First-principles data

| formula | space group | functional | result |
|---|---|---|---|
| TiTa3B8 | P6/mmm | DFT-r2SCAN | density 10.46 g/cm3; energy above the convex hull of competing phases 39 meV atom⁻¹; cohesion energy 7.31 eV per atom; density of states at the Fermi level 0.25 per eV per atom |
| Ba4Nb2O9 | P-62m, #189 | DFT-PBEsol | total magnetic moment per atom 0.00 μB per atom |